LiCaFeAs2 in P21/c / DFT-r2SCAN / mean electron mass 1.24 m_e
Y$_5$S$_4$ in R$\bar{3}$m / DFT-r2SCAN / net moment 0.0 μB/atom
LiBr3·H2O in Cm / r2SCAN+rVV10 / energy of formation -0.9 eV/atom
Na5Li2Hg in P4/mmm, element: O / the filling of voids (a learned potential's choice of filling) / O atoms taken up per formula unit 2